First-principles data

freestanding (111)-oriented ZrO2 thin film 8 cation layers thick, cut from the ferroelectric orthorhombic Pca2_1 phase, polarization along c, 1 F⁻ adsorbed on the positive surface and 1 O replaced by F on the negative surface per 46 Å² cell; r²SCAN+rVV10 (remark: not checked against measurements); expansion (+) or contraction (−) of the 1–2 cation layer spacing relative to bulk (numbering starts at the face the polarization points toward) 0.2 %; expansion (+) or contraction (−) of the 2–3 cation layer spacing relative to bulk (numbering starts at the face the polarization points toward) -0.2 %; expansion (+) or contraction (−) of the 3–4 cation layer spacing relative to bulk (numbering starts at the face the polarization points toward) -0.1 %; expansion (+) or contraction (−) of the 4–5 cation layer spacing relative to bulk (numbering starts at the face the polarization points toward) 0.0 %; expansion (+) or contraction (−) of the 5–6 cation layer spacing relative to bulk (numbering starts at the face the polarization points toward) 0.0 %; expansion (+) or contraction (−) of the 6–7 cation layer spacing relative to bulk (numbering starts at the face the polarization points toward) 0.2 %